DFT results

- cubic sodium chloride (100)/tetragonal BST50(110) [perovskite (100)]: r2SCAN+rVV10 with HSE06 band edges valence offset (film less substrate) -0.171 eV, conduction offset (film less substrate) 3.21 eV
- MoTe2 on WS2: r2SCAN+rVV10 binding energy 17.4 meV/Å², spacing 3.68 Å, interface dipole -0.0476 eV
- ZnCr₅S₆(112̄2) [P3̄1m]: DFT-r2SCAN surface energy 0.5 J/m²
- HoPtAl [Pnma]: DFT-r2SCAN formation energy -1.3 eV per atom